Calculated properties

formula & symmetry & case & functional & remark & result & experiment \\
\hline
BaNi2AsP & Cmmm & 1 + 1 superlattice & DFT (PBE) & - & density 6.074 g/cm³; mean distance to the nearest neighbour 2.495 Å; lattice constant a 5.671 Å; lattice constant b 11.73 Å; lattice constant c 5.928 Å; mean distance from P to its 4 nearest neighbours 2.227 Å & - \\
Cd2AsBr & - & isolated sheet, double layer, interlayer rotation 180°, Cd at the Br top site & SevenNet-l3i5+D3(BJ) (machine-learned potential) & - & binding energy of the two layers 0.240 J/m² & - \\
NiWNb$_2$Mo$_4$ & P4/nmm & 2/2 SL & DFT (PBE) & - & theoretical band gap 0.00 eV & - \\
BiSbSeTe$_2$ & - & 2D sheet, parallel-stacked bilayer, Te on top of Sb & r2SCAN+rVV10 & - & theoretical smallest direct gap 0.768 eV & - \\
SrTiO$_3$ & P4mm & - & DFT (r2SCAN) & - & theoretical band gap 2.36 eV & SrTiO3 (perovskite): band gap = 3.2 eV (indirect, approximate) \\
LaPtGe & I4$_1$md & - & DFT (PBE) & - & theoretical band gap 0.00 eV & band gap = 0 eV (tI12 (LaPtSi type), a metal, no gap) \\
CrPCl & - & 2D sheet & vdW-DF-C09 & - & net moment 0.67 μB/atom & - \\
TaNbC & P3m1 & - & PET-OMat-S (machine-learned potential) & - & energy of formation -0.57 eV/atom & - \\
In3Ga3P2As2Sb2 & Pmn21 & 2 + 2 superlattice & DFT (r2SCAN) & - & mean distance from Ga to its 4 nearest neighbours 2.513 Å & - \\
MgZnSnSiO$_6$ & R3 & 1/1 SL & MACE-MPA-0 (machine-learned potential) & - & volume 10.1 Å³/atom & - \\
GeScSbSe$_4$ & - & 2D sheet, parallel-stacked bilayer, Se on top of Sc & PBE+D3(BJ) & - & lattice constant a 3.868 Å; mean distance to the nearest neighbour 2.673 Å; height between the outermost atoms 22.71 Å; spacing of the two layers' centres 12.82 Å & - \\
Be$_8$Cu$_2$MgCd & P$\bar{4}$m2 & 1/1 SL & SevenNet-0 (machine-learned potential) & - & volume 10.3 Å³/atom & - \\
Sc$_2$AlBP$_4$ & Pm & - & PET-OMAD-S (machine-learned potential) & - & volume 18.9 Å³/atom & - \\
NiIr & P4/mmm & 1/1 SL & DFT (PBE) & - & energy of formation 0.04 eV/atom & - \\
Ni$_2$SnBi & P$\bar{3}$m1 & 2/2 SL & optB88-vdW & doubtful: it includes the strain energy of another functional's geometry & energy of formation -0.13 eV/atom & - \\
CdF$_2$ & - & 2D sheet, 180°-twisted bilayer, F-on-F stacking & PBE+D3(BJ) & - & ionization energy 8.85 eV & - \\